Calculated properties

1. two-step thermal ALD of Rh on Rh(111), with a [RhCl(CO)2]2 dose followed by a H2O dose, doses: 10 Pa for 2 s then 100 Pa for 10 s, with 5 s purges: a mean-field microkinetic model on rev-vdW-DF2 (worse than guessing on published processes) (remark: this model missed its lab check; the model has no sink for the precursor's carbon, so any that stays limits growth; by-products leave only because the model's crowding weakens their binding; unlimited, CVD-like growth from an endless supply of gas) net number of Rh atoms deposited per unit area per cycle at 300 °C 8.6 atoms/nm², net number of Rh atoms deposited per unit area per cycle at 400 °C 280 atoms/nm²